| formula | space group | functional | result |
|---|---|---|---|
| MgP4O11 | Cmce, #64 | r2SCAN shifted to the HSE06 gap | n (E ∥ a, λ = 589 nm) 1.52; nb(589 nm) 1.55; refractive index nc at 589 nm 1.55 |
| Ba2Pt(OH)8 | Pbca, #61 | r2SCAN shifted to the HSE06 gap | n (E ∥ a, λ = 589 nm) 1.80; nb(589 nm) 1.82; refractive index nc at 589 nm 1.82 |
| Ca3Mn2O6 | I4/mmm, #139 | r2SCAN+U shifted to the HSE06 gap | RI at 589 nm (polarization ⊥ c) 2.14; refractive index nc at 589 nm 2.05 |
| FeZrF6 | P-1 | r2SCAN+U shifted to the HSE06 gap | refractive index for 589 nm light polarised at an angle of 51° to the a-axis 1.49; 589 nm refractive index along an indicatrix axis inclined at 22° to b 1.51; refractive index n for 589 nm light polarised at 44° to the c axis 1.51 |